{"compound": "hexagonal Cs2MnCdBr6", "space_group": "P-6m2", "system": "2/2 superlattice", "method": "SOGGA", "remark": "not the ground state", "net moment [μB per atom]": 0.50}
{"compound": "zincblende ScN", "space_group": "F-43m", "method": "TPSS", "calculated band gap [eV]": 2.44, "observed": "ScN (Fm-3m): band gap = 0.9 eV"}
{"compound": "ScInN2", "space_group": "Cmmm", "system": "1 + 1 superlattice", "method": "B1WC", "onset of strong absorption (10 per μm) [eV]": 3.877, "reflectance at 589 nm [%]": 17.61, "refractive index at 589 nm": 2.446, "extinction coefficient at 589 nm": 0.000, "refractive index at 193 nm": 2.878, "extinction coefficient at 193 nm": 2.043}
{"compound": "Pd5Ru", "space_group": "Cmmm", "method": "revTPSS", "remark": "doubtful: it includes the strain energy of another functional's geometry", "energy of formation [eV per atom]": 0.12}
{"compound": "Co4Si", "space_group": "I4/m", "method": "PET-OMat-S (machine-learned potential)", "shear modulus (Hill average) [GPa]": 86.19, "Young's modulus (Hill average) [GPa]": 223.6, "elastic constant C11 [GPa]": 268.6, "elastic constant C12 [GPa]": 136.2, "elastic constant C13 [GPa]": 145.5, "elastic constant C33 [GPa]": 259.7}
{"compound": "monoclinic BaNiPdGa", "space_group": "P2/m", "system": "1/1 superlattice", "method": "DFT (r2SCAN)", "mean distance from Ni to its 6 nearest neighbours [Å]": 2.534}
{"compound": "trigonal ZrNbC", "space_group": "P3m1", "system": "3/3 superlattice", "method": "DFT-PBEsol", "volume [Å³ per atom]": 15.1}
{"compound": "monoclinic Zr3Pt2Ni", "space_group": "P21/m", "method": "r2SCAN+rVV10", "density of states within about 0.4 eV of the Fermi level [states/eV per atom]": 0.680}
{"compound": "GeP", "system": "two-dimensional structure, parallel-stacked bilayer, P on top of Ge", "method": "r2SCAN+D3(BJ)", "electron affinity [eV]": 4.63}
{"compound": "Ir2SnGe", "space_group": "Pmma", "system": "1 + 1 superlattice", "method": "DFT (r2SCAN)", "density of states within about 0.4 eV of the Fermi level [states/eV per atom]": 0.366}
{"compound": "Pt3PdCoNiSi3Ge3", "space_group": "P1", "system": "2 + 2 superlattice", "method": "DFT (r2SCAN)", "energy of formation [eV per atom]": -0.37}
{"compound": "orthorhombic SrIrRhB2", "space_group": "F222", "system": "1/1 superlattice", "method": "DFT-PBEsol", "density of states within about 0.4 eV of the Fermi level [states/eV per atom]": 0.214}
{"compound": "trigonal Ti6CN2", "space_group": "P-31m", "method": "DFT (r2SCAN)", "remark": "doubtful", "net moment [μB per atom]": 0.20}
{"compound": "Zr2SnPt", "space_group": "C2/m", "system": "4 + 4 superlattice", "method": "hybrid DFT (HSE06)", "density of states within about 0.4 eV of the Fermi level [states/eV per atom]": 0.504}
{"compound": "L12 Pt3Ag", "space_group": "Pm-3m", "method": "hybrid DFT (HSE06)", "remark": "doubtful: it includes the strain energy of another functional's geometry", "energy of formation [eV per atom]": -0.01}
{"compound": "orthorhombic Ag2In", "space_group": "Cmcm", "method": "DFT (LDA)", "remark": "doubtful: it includes the strain energy of another functional's geometry", "energy of formation [eV per atom]": -0.04}